First-principles data

trigonal NbSTe (P-3m1), P3m1 ordering, 25% unlike pairs | rev-vdW-DF2 (remark: doubtful: it includes the strain energy of another functional's geometry) | formation energy -0.77 eV per atom
trigonal Sn5Ge7 (P3) | PET-OMAD-S (machine-learned potential) | formation energy 0.05 eV per atom
monoclinic Ga4CdZnSe8 (C2) | PBEsol | formation energy -0.60 eV per atom
tetragonal Ni9CoFeMn (P4mm) | PET-OMat-S (machine-learned potential) | formation energy -0.07 eV per atom
orthorhombic Sn2Ag5Nb (Pmm2) | PBEsol | formation energy 0.09 eV per atom
rhombohedral Al2DyLaO6 (R32) | PBEsol | formation energy -3.39 eV per atom
Ta2ZrN3 (P-62m) | PBE+rVV10L (remark: doubtful: it includes the strain energy of another functional's geometry) | formation energy -1.36 eV per atom
BiGe2SbS5, sheet | SCAN (remark: doubtful: it includes the strain energy of another functional's geometry) | formation energy -0.23 eV per atom
IrNi3Ge2Si2 (Pm) | PET-OMat-S (machine-learned potential) | formation energy -0.42 eV per atom
orthorhombic ordered In0.5Ga0.5Te (I222) | RPBE | formation energy -0.32 eV per atom
ScN (P63/mmc) | PBEsol | formation energy -1.74 eV per atom [lab value: ScN (Fm-3m): formation enthalpy = -284.5 kJ/mol (single crystal, 298 K)]
cubic SnBaO3 (Pm-3m) | r²SCAN+D3(BJ) (remark: doubtful: it includes the strain energy of another functional's geometry) | formation energy -2.51 eV per atom